First-principles data

| Formula | Case | Functional | Result |
|---|---|---|---|
| second intermediate species formed as HF splits the silicon–tin bond of SiH₂(OH)-SnH₃ (a cluster mimicking SiGeSn) in aqueous solution | 3 further explicit waters, etchant at 1 mol/L, associative path; at this point: adduct | B3LYP-D4/C-PCM | Si-Sn distance (bond to the leaving group) 2.583 Å; Si-F distance (new bond) 1.702 Å; angle between the new bond and the bond to the leaving group 98 degrees |
| the fourth intermediate in the aqueous cleavage of the Si-Sn bond of Si(OH)3-SnH3 (a cluster model of SiGeSn) by water | 3 further explicit waters, in pure water, associative path; at this point: with the bond broken and a new group on the center | B3LYP-D4/C-PCM | Si-Sn distance (bond to the leaving group) 4.642 Å |
| transition state 1 of the SiH₃-SnH₃ + HF₂⁻ reaction in water (Si–Sn scission, cluster model of SiGeSn) | 3 further explicit waters, etchant at 1 mol/L, associative path; at this point: Si-F forms | B3LYP-D4/C-PCM | Si-Sn distance (bond to the leaving group) 2.637 Å; magnitude of the imaginary frequency 135 cm-1; Si-F distance (forming bond) 2.256 Å; angle between the forming bond and the bond to the leaving group 179 degrees |
| the first transition state in the aqueous oxidation of the Si-Sn bond of SiF3-SnH3 (a cluster model of SiGeSn) by H2O2 | 3 further explicit waters, etchant at 1 mol/L, multistep oxidation; at this point: Si-O forms and H transfer | B3LYP-D4/C-PCM | Si-Sn distance (bond to the leaving group) 2.580 Å; magnitude of the imaginary frequency 388 cm-1; Si-O distance (forming bond) 1.966 Å; angle between the forming bond and the bond to the leaving group 92 degrees |